[ωB97M-V/C-PCM//B3LYP-D4] the aqueous cleavage of the Ti-O bond of Ti(OH)3-OTi(OH)3 (a cluster model of TiO2) by HF2⁻, 4 further explicit waters, etchant at 1 mol/L, a path on which the metal first binds the new group (remark: this method missed its lab check; includes the metal's uptake of water; the metal may hold too few waters; forms with a further bridge, which can be much lower, were left out): Gibbs energy of the reactant complex relative to the separated reactants (25 °C) = -4.5 kJ/mol, Gibbs energy of the first transition state relative to the separated reactants (Ti-F forms, 25 °C) = -17.0 kJ/mol, Gibbs energy of the first intermediate relative to the separated reactants (with the bond whole and a new group other than water on the metal, 25 °C) = -47.2 kJ/mol, Gibbs energy of the second transition state relative to the separated reactants (Ti-F forms, 25 °C) = -20.8 kJ/mol, Gibbs energy of the second intermediate relative to the separated reactants (with the bond whole and a new group other than water on the metal, 25 °C) = -65.9 kJ/mol, Gibbs energy of the third transition state relative to the separated reactants (Ti-O breaks, 25 °C) = -24.5 kJ/mol
[LC-ωPBE-D3(BJ)/SMD//B3LYP-D4] acidic Ge–Si hydrolysis (cluster: Ge(OH)3-SiH3, model for: SiGe, etchant: aq. H3O⁺), microsolvated by 3 additional H2O, c(etchant) = 1 mol/L, dissociative path (remark: this method missed its lab check; probably too high, as the hydronium must stay beside the bond): Gibbs energy of the reactant complex relative to the separated reactants (25 °C) = 20.8 kJ/mol, Gibbs energy of the first transition state relative to the separated reactants (Ge-Si breaks and H transfer, 25 °C) = 237.6 kJ/mol, Gibbs energy of the intermediate relative to the separated reactants (with the bond broken and nothing in its place, 25 °C) = 176.3 kJ/mol, Gibbs energy of the product complex relative to the separated reactants (25 °C) = 27.3 kJ/mol
[ωB97M-V/SMD//B3LYP-D4] Si–O bond cleavage by aqueous F⁻ in the low-k organosilicate cluster model Si(CH3)(OH)2-OSiH3, no further explicit waters, etchant at 1 mol/L, associative path (remark: this method missed its lab check; with so few waters the separated reactants lie too high, so the etchant seems too reactive): Gibbs energy of the reactant complex relative to the separated reactants (25 °C) = -38.4 kJ/mol, Gibbs energy of the first transition state relative to the separated reactants (Si-F forms, 25 °C) = -10.3 kJ/mol, Gibbs energy of the intermediate relative to the separated reactants (adduct, 25 °C) = -32.9 kJ/mol, Gibbs energy of the second transition state relative to the separated reactants (Si-O breaks, 25 °C) = -4.7 kJ/mol, Gibbs energy of the product complex relative to the separated reactants (25 °C) = -29.6 kJ/mol
[PBE0-D3(BJ)/SMD//B3LYP-D4] aqueous cleavage of the Si-Si bond of SiH-Si at a corner of a ten-atom cage cut from silicon and capped with H, as on a (111) face (a cluster model of silicon) by water (helped by NH3), adduct-free direct pathway, 1 M etchant, 3 added explicit waters (remark: this method missed its lab check): Gibbs energy of the reactant complex relative to the separated reactants (25 °C) = 22.9 kJ/mol, Gibbs energy of the first transition state relative to the separated reactants (Si-O forms, Si-Si breaks and H transfer, 25 °C) = 75.5 kJ/mol, Gibbs energy of the intermediate relative to the separated reactants (with the bond broken and a new group on the center, 25 °C) = 68.2 kJ/mol, Gibbs energy of the second transition state relative to the separated reactants (H transfer, 25 °C) = 83.4 kJ/mol, Gibbs energy of the product complex relative to the separated reactants (25 °C) = 1.2 kJ/mol
[PBE0-D3(BJ)/SMD//B3LYP-D4] the aqueous oxidation of the Si-Si bond of Si(SiH3)(SnH3)(OH)-SiH3 (a cluster model of SiGeSn) by H2O2, 3 further explicit waters, etchant at 1 mol/L, multistep oxidation (remark: this method missed its lab check): Gibbs energy of the reactant complex relative to the separated reactants (25 °C) = 18.3 kJ/mol, Gibbs energy of the first transition state relative to the separated reactants (Si-O forms and H transfer, 25 °C) = 61.8 kJ/mol, Gibbs energy of the intermediate relative to the separated reactants (adduct, 25 °C) = 63.0 kJ/mol, Gibbs energy of the second transition state relative to the separated reactants (Si-O forms, Si-Si breaks, O-O breaks and 2 H transfers, 25 °C) = 96.2 kJ/mol, Gibbs energy of the product complex relative to the separated reactants (25 °C) = -475.8 kJ/mol
[ωB97M-V/SMD//B3LYP-D4] acid hydrolysis of the Si–O bond in the low-k organosilicate cluster model Si(CH3)(OH)2-OSiH3 by aqueous H3O⁺, with 6 extra explicit water molecules and 1 M etchant, via an associative route (remark: this method missed its lab check; probably too high, as the hydronium must stay beside the bond): Gibbs energy of the reactant complex relative to the separated reactants (25 °C) = 15.8 kJ/mol, Gibbs energy of the first transition state relative to the separated reactants (Si-O forms and H transfer, 25 °C) = 72.0 kJ/mol, Gibbs energy of the intermediate relative to the separated reactants (adduct, 25 °C) = 70.9 kJ/mol, Gibbs energy of the second transition state relative to the separated reactants (Si-O breaks, 25 °C) = 74.7 kJ/mol, Gibbs energy of the product complex relative to the separated reactants (25 °C) = 37.9 kJ/mol
[ωB97M-V/C-PCM//B3LYP-D4] wet-etch step in which aqueous HF2⁻ breaks the Si-N bond of the SiCN cluster model Si(OH)3-N(CH3)SiH3, with 3 extra explicit water molecules and 1 M etchant, via an associative route (remark: this method missed its lab check): Gibbs energy of the reactant complex relative to the separated reactants (25 °C) = 3.2 kJ/mol, Gibbs energy of the first transition state relative to the separated reactants (Si-F forms, 25 °C) = 56.6 kJ/mol, Gibbs energy of the intermediate relative to the separated reactants (adduct, 25 °C) = -0.2 kJ/mol, Gibbs energy of the second transition state relative to the separated reactants (Si-N breaks, 25 °C) = 3.6 kJ/mol, Gibbs energy of the product complex relative to the separated reactants (25 °C) = -35.2 kJ/mol
[LC-ωPBE-D3(BJ)/SMD//B3LYP-D4] wet-etch step in which aqueous HF2⁻ breaks the Sn-O bond of the SnO2 cluster model SnF3-OSn(OH)3, microsolvated by 3 extra waters, 1 mol/L etchant, metal binds the entering ligand first (remark: this method missed its lab check; includes the metal's uptake of water; the metal may hold too few waters; forms with a further bridge, which can be much lower, were left out): Gibbs energy of the reactant complex relative to the separated reactants (25 °C) = -162.1 kJ/mol, Gibbs energy of the first transition state relative to the separated reactants (Sn-F forms and H transfer, 25 °C) = -111.7 kJ/mol, Gibbs energy of the first intermediate relative to the separated reactants (with the bond whole and a new group other than water on the metal, 25 °C) = -197.2 kJ/mol, Gibbs energy of the second transition state relative to the separated reactants (Sn-F forms, Sn-O breaks and H transfer, 25 °C) = -117.7 kJ/mol, Gibbs energy of the second intermediate relative to the separated reactants (with the bond whole and a new group other than water on the metal, 25 °C) = -211.9 kJ/mol, Gibbs energy of the third transition state relative to the separated reactants (Sn-O breaks, 25 °C) = -125.6 kJ/mol
[PBE0-D3(BJ)/SMD//B3LYP-D4] the aqueous oxidation of the Si-Ge bond of Si(OH)3-Ge(SiH3)3 (a cluster model of SiGe) by HO2⁻, 3 further explicit waters, etchant at 1 mol/L, multistep oxidation (remark: this method missed its lab check): Gibbs energy of the reactant complex relative to the separated reactants (25 °C) = -2.8 kJ/mol, Gibbs energy of the first transition state relative to the separated reactants (Si-O forms, 25 °C) = 29.3 kJ/mol, Gibbs energy of the first intermediate relative to the separated reactants (adduct, 25 °C) = 2.2 kJ/mol, Gibbs energy of the second transition state relative to the separated reactants (Si-Ge breaks, 25 °C) = -3.1 kJ/mol, Gibbs energy of the second intermediate relative to the separated reactants (with the bond broken and a new group on the center, 25 °C) = -49.2 kJ/mol, Gibbs energy of the third transition state relative to the separated reactants (Ge-O forms and O-O breaks, 25 °C) = -7.9 kJ/mol
[LC-ωPBE-D3(BJ)/SMD//B3LYP-D4] oxidation of the Si–Si bond in the silicon cluster model SiH(OH)2-SiH3 by ClO⁻ in aqueous solution, 3 additional explicit water molecules, 1 M etchant, stepwise oxidation (remark: this method missed its lab check): Gibbs energy of the reactant complex relative to the separated reactants (25 °C) = 15.6 kJ/mol, Gibbs energy of the first transition state relative to the separated reactants (Si-O forms, 25 °C) = 39.6 kJ/mol, Gibbs energy of the intermediate relative to the separated reactants (adduct, 25 °C) = 29.5 kJ/mol, Gibbs energy of the second transition state relative to the separated reactants (Si-O forms, Si-Si breaks and O-Cl breaks, 25 °C) = 58.7 kJ/mol, Gibbs energy of the product complex relative to the separated reactants (25 °C) = -509.7 kJ/mol
[PBE0-D3(BJ)/SMD//B3LYP-D4] aqueous Si-O hydrolysis of low-k OSG (cluster model Si(CH3)(OH)2-OSiH3), no further explicit waters, etchant at 1 mol/L, associative path (remark: this method missed its lab check): Gibbs energy of the reactant complex relative to the separated reactants (25 °C) = 5.1 kJ/mol, Gibbs energy of the first transition state relative to the separated reactants (Si-O forms, 25 °C) = 123.7 kJ/mol, Gibbs energy of the intermediate relative to the separated reactants (adduct, 25 °C) = 117.7 kJ/mol, Gibbs energy of the second transition state relative to the separated reactants (Si-O breaks and H transfer, 25 °C) = 148.3 kJ/mol, Gibbs energy of the product complex relative to the separated reactants (25 °C) = 26.3 kJ/mol
[r²SCAN-D4/SMD//B3LYP-D4] the aqueous cleavage of the Ti-N bond of Ti(OH)3-NHTi(OH)3 (a cluster model of the oxidised surface of a nitride of Ti) by HF2⁻, 3 further explicit waters, etchant at 1 mol/L, a path on which the metal first binds the new group (remark: this method missed its lab check; includes the metal's uptake of water; the metal may hold too few waters; forms with a further bridge, which can be much lower, were left out): Gibbs energy of the reactant complex relative to the separated reactants (25 °C) = -28.5 kJ/mol, Gibbs energy of the first transition state relative to the separated reactants (Ti-F forms, 25 °C) = -27.1 kJ/mol, Gibbs energy of the first intermediate relative to the separated reactants (with the bond whole and a new group other than water on the metal, 25 °C) = -58.3 kJ/mol, Gibbs energy of the second transition state relative to the separated reactants (Ti-F forms, 25 °C) = -49.6 kJ/mol, Gibbs energy of the third transition state relative to the separated reactants (Ti-N breaks, 25 °C) = -77.0 kJ/mol
[ωB97M-V/C-PCM//B3LYP-D4] NH3-assisted hydrolysis of the Si–O bond in the silicon oxynitride cluster model Si(NH2)3-OSiH3 in aqueous solution, with 3 extra explicit water molecules and 1 M etchant, via an associative route (remark: this method missed its lab check): Gibbs energy of the reactant complex relative to the separated reactants (25 °C) = 29.9 kJ/mol, Gibbs energy of the first transition state relative to the separated reactants (Si-O forms and H transfer, 25 °C) = 62.0 kJ/mol, Gibbs energy of the first intermediate relative to the separated reactants (adduct, 25 °C) = 61.4 kJ/mol, Gibbs energy of the second intermediate relative to the separated reactants (adduct, 25 °C) = 6.9 kJ/mol, Gibbs energy of the third transition state relative to the separated reactants (Si-O breaks, 25 °C) = 76.8 kJ/mol, Gibbs energy of the product complex relative to the separated reactants (25 °C) = -3.0 kJ/mol
[ωB97M-V/SMD//B3LYP-D4] hydrolysis of the Si-Si bond in Si(SiH3)F2-SiH3 (a cluster model of silicon) in aqueous solution, no additional explicit waters, 1 M etchant, direct pathway without adduct formation (remark: this method missed its lab check): Gibbs energy of the reactant complex relative to the separated reactants (25 °C) = 10.7 kJ/mol, Gibbs energy of the transition state relative to the separated reactants (Si-O forms, Si-Si breaks and H transfer, 25 °C) = 137.8 kJ/mol, Gibbs energy of the product complex relative to the separated reactants (25 °C) = -106.1 kJ/mol
[r²SCAN-D4/SMD//B3LYP-D4] the aqueous cleavage of the Si-O bond of SiF3-OSi(OSiH3)3 (a cluster model of SiO2) by water (helped by H3PO4), 3 further explicit waters, etchant at 1 mol/L, associative path (remark: this method missed its lab check): Gibbs energy of the reactant complex relative to the separated reactants (25 °C) = 14.5 kJ/mol, Gibbs energy of the first intermediate relative to the separated reactants (adduct, 25 °C) = 2.3 kJ/mol, Gibbs energy of the second transition state relative to the separated reactants (H transfer, 25 °C) = 5.5 kJ/mol, Gibbs energy of the second intermediate relative to the separated reactants (adduct, 25 °C) = -5.6 kJ/mol, Gibbs energy of the fourth transition state relative to the separated reactants (Si-O breaks, 25 °C) = 27.9 kJ/mol, Gibbs energy of the product complex relative to the separated reactants (25 °C) = 21.7 kJ/mol
[LC-ωPBE-D3(BJ)/SMD//B3LYP-D4] the aqueous oxidation of the Si-Si bond of Si(OH)3-Si(OH)3 (a cluster model of silicon) by H2O2, 3 further explicit waters, etchant at 1 mol/L, multistep oxidation (remark: this method missed its lab check): Gibbs energy of the reactant complex relative to the separated reactants (25 °C) = 16.6 kJ/mol, Gibbs energy of the intermediate relative to the separated reactants (adduct, 25 °C) = 78.9 kJ/mol, Gibbs energy of the second transition state relative to the separated reactants (Si-O forms, Si-Si breaks, O-O breaks and 2 H transfers, 25 °C) = 108.6 kJ/mol, Gibbs energy of the product complex relative to the separated reactants (25 °C) = -573.0 kJ/mol
[LC-ωPBE-D3(BJ)/SMD//B3LYP-D4] Si-O bond-breaking step in the wet etch of Si(OH)3-OGa(OH)2(H2O) (cluster model of Ga silicate) by aqueous F⁻, with 3 extra explicit water molecules and 1 M etchant, via an associative route (remark: this method missed its lab check; includes the metal's uptake of water; the metal may hold too few waters; forms with a further bridge, which can be much lower, were left out): Gibbs energy of the reactant complex relative to the separated reactants (25 °C) = -8.2 kJ/mol, Gibbs energy of the intermediate relative to the separated reactants (adduct, 25 °C) = 8.0 kJ/mol
[PBE0-D3(BJ)/SMD//B3LYP-D4] aqueous oxidation of the Si-As bond of SiF3-AsH2 (a cluster model of arsenic-doped silicon) by HO2⁻, 3 additional explicit water molecules, 1 M etchant, stepwise oxidation (remark: this method missed its lab check): Gibbs energy of the reactant complex relative to the separated reactants (25 °C) = 24.4 kJ/mol, Gibbs energy of the intermediate relative to the separated reactants (adduct, 25 °C) = -46.5 kJ/mol, Gibbs energy of the second transition state relative to the separated reactants (As-O forms, Si-As breaks, O-O breaks and H transfer, 25 °C) = -17.5 kJ/mol, Gibbs energy of the product complex relative to the separated reactants (25 °C) = -428.0 kJ/mol
[r²SCAN-D4/SMD//B3LYP-D4] aqueous-phase Si–H bond breaking induced by F⁻ in the SiH(SiH3)(OH)–H cluster representing Si, with 3 extra explicit water molecules and 1 M etchant, via an associative route (remark: this method missed its lab check): Gibbs energy of the reactant complex relative to the separated reactants (25 °C) = 14.6 kJ/mol, Gibbs energy of the intermediate relative to the separated reactants (adduct, 25 °C) = 30.9 kJ/mol, Gibbs energy of the second transition state relative to the separated reactants (Si-H breaks and 2 H transfers, 25 °C) = 61.7 kJ/mol, Gibbs energy of the product complex relative to the separated reactants (25 °C) = -53.8 kJ/mol
[LC-ωPBE-D3(BJ)/SMD//B3LYP-D4] the aqueous cleavage of the Si-Ge bond of SiH2(GeH3)-GeH3 (a cluster model of SiGe) by OH⁻, 4 further explicit waters, etchant at 1 mol/L, associative path (remark: this method missed its lab check): Gibbs energy of the reactant complex relative to the separated reactants (25 °C) = 30.1 kJ/mol, Gibbs energy of the first transition state relative to the separated reactants (Si-O forms, 25 °C) = 56.2 kJ/mol, Gibbs energy of the first intermediate relative to the separated reactants (adduct, 25 °C) = 39.6 kJ/mol, Gibbs energy of the second intermediate relative to the separated reactants (with the bond broken and a new group on the center, 25 °C) = 37.0 kJ/mol, Gibbs energy of the third transition state relative to the separated reactants (H transfer, 25 °C) = 40.6 kJ/mol, Gibbs energy of the product complex relative to the separated reactants (25 °C) = -53.5 kJ/mol
[ωB97M-V/C-PCM//B3LYP-D4] scission of the Si-N bond of Si(NHSiH3)F2-NHSiH3 (a Si3N4 model cluster) by H2F3⁻ in aqueous solution, with 3 extra explicit water molecules and 1 M etchant, via an associative route (remark: this method missed its lab check): Gibbs energy of the reactant complex relative to the separated reactants (25 °C) = 29.8 kJ/mol, Gibbs energy of the first transition state relative to the separated reactants (Si-F forms and H transfer, 25 °C) = 53.6 kJ/mol, Gibbs energy of the first intermediate relative to the separated reactants (adduct, 25 °C) = 12.0 kJ/mol, Gibbs energy of the second transition state relative to the separated reactants (2 H transfers, 25 °C) = 18.1 kJ/mol, Gibbs energy of the second intermediate relative to the separated reactants (adduct, 25 °C) = -0.2 kJ/mol, Gibbs energy of the third transition state relative to the separated reactants (Si-F forms and H transfer, 25 °C) = 13.9 kJ/mol
[ωB97M-V/C-PCM//B3LYP-D4] aqueous-phase Y–O bond scission by HF + H3O⁺ in the Y2O3 model cluster YF2(H2O)-OY(OH)2(H2O), explicit solvation by 3 extra waters, 1 molar etchant in preassociated form, bond from metal to entering group formed first (remark: this method missed its lab check; includes the metal's uptake of water; the metal may hold too few waters; forms with a further bridge, which can be much lower, were left out): Gibbs energy of the reactant complex relative to the separated reactants (25 °C) = -248.9 kJ/mol, Gibbs energy of the first transition state relative to the separated reactants (Y-F forms, 25 °C) = -227.2 kJ/mol, Gibbs energy of the second transition state relative to the separated reactants (Y-O breaks, 25 °C) = -250.7 kJ/mol, Gibbs energy of the product complex relative to the separated reactants (25 °C) = -274.2 kJ/mol
[ωB97M-V/SMD//B3LYP-D4] NH3-assisted H2O2 oxidation of the Si-Si bond of the Si model cluster Si(SiH3)3-SiH3 in aqueous solution, microsolvated by 3 additional waters, 1 M etchant with its components preassociated, oxidation via a stepwise route (remark: this method missed its lab check): Gibbs energy of the reactant complex relative to the separated reactants (25 °C) = 27.4 kJ/mol, Gibbs energy of the intermediate relative to the separated reactants (with the bond whole, 25 °C) = 52.3 kJ/mol, Gibbs energy of the second transition state relative to the separated reactants (Si-O forms, Si-Si breaks and O-O breaks, 25 °C) = 76.2 kJ/mol, Gibbs energy of the product complex relative to the separated reactants (25 °C) = -438.9 kJ/mol
[PBE0-D3(BJ)/SMD//B3LYP-D4] Si-O bond breaking by H2PO4⁻ in the water-solvated Si(CH3)2(OH)-OSiH3 cluster model of a low-permittivity organosilicate, with 3 extra explicit water molecules and 1 M etchant, via an associative route (remark: this method missed its lab check): Gibbs energy of the reactant complex relative to the separated reactants (25 °C) = 8.9 kJ/mol, Gibbs energy of the first intermediate relative to the separated reactants (adduct, 25 °C) = 91.0 kJ/mol, Gibbs energy of the second transition state relative to the separated reactants (H transfer, 25 °C) = 94.5 kJ/mol, Gibbs energy of the second intermediate relative to the separated reactants (adduct, 25 °C) = 72.0 kJ/mol, Gibbs energy of the third transition state relative to the separated reactants (Si-O breaks, 25 °C) = 97.6 kJ/mol, Gibbs energy of the product complex relative to the separated reactants (25 °C) = 15.8 kJ/mol
[LC-ωPBE-D3(BJ)/SMD//B3LYP-D4] OH⁻-induced Si–Si cleavage of SiH(SiH3)2-SiH3 in water (cluster model for Si), no further explicit waters, etchant at 1 mol/L, associative path (remark: this method missed its lab check; with so few waters the separated reactants lie too high, so the etchant seems too reactive): Gibbs energy of the reactant complex relative to the separated reactants (25 °C) = 19.7 kJ/mol, Gibbs energy of the first transition state relative to the separated reactants (Si-O forms, 25 °C) = 36.7 kJ/mol, Gibbs energy of the first intermediate relative to the separated reactants (adduct, 25 °C) = -4.6 kJ/mol, Gibbs energy of the second transition state relative to the separated reactants (Si-Si breaks, 25 °C) = 24.0 kJ/mol, Gibbs energy of the second intermediate relative to the separated reactants (with the bond broken and a new group on the center, 25 °C) = 7.7 kJ/mol, Gibbs energy of the third transition state relative to the separated reactants (H transfer, 25 °C) = 12.4 kJ/mol
[ωB97M-V/C-PCM//B3LYP-D4] aqueous cleavage of the Si-O bond of Si(OH)3-OB(OH)3⁻ (a cluster model of borosilicate glass) by OH⁻ with N(CH3)4⁺, extra explicit H2O: 3, etchant: 1 mol/L, preassociated, mechanism: associative (remark: this method missed its lab check): Gibbs energy of the reactant complex relative to the separated reactants (25 °C) = -21.7 kJ/mol, Gibbs energy of the first transition state relative to the separated reactants (Si-O forms and H transfer, 25 °C) = 36.7 kJ/mol, Gibbs energy of the intermediate relative to the separated reactants (adduct, 25 °C) = 17.5 kJ/mol, Gibbs energy of the second transition state relative to the separated reactants (Si-O breaks and H transfer, 25 °C) = 34.0 kJ/mol, Gibbs energy of the product complex relative to the separated reactants (25 °C) = -13.0 kJ/mol
[ωB97M-V/C-PCM//B3LYP-D4] reaction of HF with GeH2(SiH3)–SiH3 (model compound for SiGe) that cleaves the Ge–Si linkage in aqueous solution, adduct-free direct pathway, 1 M etchant, 4 added explicit waters (remark: this method missed its lab check): Gibbs energy of the reactant complex relative to the separated reactants (25 °C) = 35.7 kJ/mol, Gibbs energy of the transition state relative to the separated reactants (Ge-F forms, Ge-Si breaks and 4 H transfers, 25 °C) = 182.5 kJ/mol, Gibbs energy of the product complex relative to the separated reactants (25 °C) = 21.4 kJ/mol
[LC-ωPBE-D3(BJ)/SMD//B3LYP-D4] Si–N bond cleavage in Si(CH2SiH3)(OH)2-NHSiH3 (SiCN cluster model) by HF with H3PO4 in aqueous solution, extra explicit H2O: 3, etchant: 1 mol/L, preassociated, mechanism: associative (remark: this method missed its lab check): Gibbs energy of the reactant complex relative to the separated reactants (25 °C) = 22.3 kJ/mol, Gibbs energy of the first transition state relative to the separated reactants (Si-F forms and H transfer, 25 °C) = 46.5 kJ/mol, Gibbs energy of the intermediate relative to the separated reactants (adduct, 25 °C) = -7.0 kJ/mol, Gibbs energy of the second transition state relative to the separated reactants (Si-N breaks, 25 °C) = 3.9 kJ/mol, Gibbs energy of the product complex relative to the separated reactants (25 °C) = -53.1 kJ/mol
[PBE0-D3(BJ)/SMD//B3LYP-D4] cleavage of the Al–N bond by aqueous F⁻ in the AlF2(H2O)-NHAl(OH)2(H2O) cluster model of AlN, microsolvated by 3 extra waters, 1 mol/L etchant, metal binds the entering ligand first (remark: this method missed its lab check; includes the metal's uptake of water; the metal may hold too few waters; forms with a further bridge, which can be much lower, were left out): Gibbs energy of the reactant complex relative to the separated reactants (25 °C) = -7.6 kJ/mol, Gibbs energy of the first transition state relative to the separated reactants (Al-F forms and 2 H transfers, 25 °C) = 14.4 kJ/mol, Gibbs energy of the intermediate relative to the separated reactants (with the bond whole and a new group other than water on the metal, 25 °C) = -26.1 kJ/mol, Gibbs energy of the second transition state relative to the separated reactants (Al-N breaks, 25 °C) = 14.8 kJ/mol, Gibbs energy of the product complex relative to the separated reactants (25 °C) = -72.5 kJ/mol
[PBE0-D3(BJ)/SMD//B3LYP-D4] aqueous cleavage of the Si-O bond of Si(CH3)2-O in the ring Si(CH3)2O(SiH2O) (a cluster model of a low-k organosilicate) by water (helped by H3PO4), with 3 extra explicit water molecules and 1 M etchant, via an associative route (remark: this method missed its lab check): Gibbs energy of the reactant complex relative to the separated reactants (25 °C) = 19.4 kJ/mol, Gibbs energy of the intermediate relative to the separated reactants (adduct, 25 °C) = 35.1 kJ/mol, Gibbs energy of the second transition state relative to the separated reactants (Si-O breaks and 2 H transfers, 25 °C) = 44.1 kJ/mol
[r²SCAN-D4/SMD//B3LYP-D4] aqueous cleavage of the Ge-Si bond of GeH2-Si on an edge of a ten-atom cage cut from silicon and capped with H, as on a (100) face, with Si elsewhere (a cluster model of SiGe) by F⁻, adduct-free direct pathway, 1 M etchant, 3 added explicit waters (remark: this method missed its lab check): Gibbs energy of the reactant complex relative to the separated reactants (25 °C) = 31.1 kJ/mol, Gibbs energy of the first transition state relative to the separated reactants (Ge-F forms, Ge-O forms and Ge-Si breaks, 25 °C) = 155.5 kJ/mol, Gibbs energy of the intermediate relative to the separated reactants (with the bond broken and a new group on the center, 25 °C) = 149.2 kJ/mol, Gibbs energy of the second transition state relative to the separated reactants (Ge-F breaks and H transfer, 25 °C) = 144.7 kJ/mol, Gibbs energy of the product complex relative to the separated reactants (25 °C) = 74.2 kJ/mol
[ωB97M-V/C-PCM//B3LYP-D4] reaction of HF with AlCl2(H2O)–NHAl(OH)2(H2O) (model compound for AlN) that cleaves the Al–N linkage in aqueous solution, microsolvated by 3 extra waters, 1 mol/L etchant, metal binds the entering ligand first (remark: this method missed its lab check; includes the metal's uptake of water; the metal may hold too few waters; forms with a further bridge, which can be much lower, were left out): Gibbs energy of the reactant complex relative to the separated reactants (25 °C) = -30.7 kJ/mol, Gibbs energy of the first transition state relative to the separated reactants (Al-F forms and H transfer, 25 °C) = 14.2 kJ/mol, Gibbs energy of the intermediate relative to the separated reactants (with the bond whole and a new group other than water on the metal, 25 °C) = -58.1 kJ/mol, Gibbs energy of the second transition state relative to the separated reactants (Al-N breaks, 25 °C) = -0.4 kJ/mol, Gibbs energy of the product complex relative to the separated reactants (25 °C) = -118.5 kJ/mol